* RhBaF5 (P212121): r2SCAN field gradient Vzz (Ba) -3.20 ×10²¹ V/m², field gradient's asymmetry (Ba) 0.77, quadrupole coupling size (Ba) 18.3 MHz, highest NQR line (Ba) 9.99 MHz, field gradient Vzz (Rh) -3.40 ×10²¹ V/m², field gradient's asymmetry (Rh) 0.21
* Ga6LaCa2 (P6/mmm): r2SCAN field gradient Vzz (Ca) 0.43 ×10²¹ V/m², field gradient's asymmetry (Ca) 0.00, quadrupole coupling size (Ca) 0.429 MHz, highest NQR line (Ca) 0.092 MHz, field gradient Vzz (Ga) -2.93 ×10²¹ V/m², field gradient's asymmetry (Ga) 0.93
* Zn2Ca2BaSi2 (R-3m): r2SCAN field gradient Vzz (Ba) -5.85 ×10²¹ V/m², field gradient's asymmetry (Ba) 0.00, quadrupole coupling size (Ba) 33.4 MHz, highest NQR line (Ba) 16.7 MHz, field gradient Vzz (Ca) 2.09 ×10²¹ V/m², field gradient's asymmetry (Ca) 0.00
* Sr2PtCuP2 (P-6m2): r2SCAN field gradient Vzz (Sr) -3.40 ×10²¹ V/m², field gradient's asymmetry (Sr) 0.00, quadrupole coupling size (Sr) 25.1 MHz, highest NQR line (Sr) 4.18 MHz, field gradient Vzz (Cu) 10.3 ×10²¹ V/m², field gradient's asymmetry (Cu) 0.00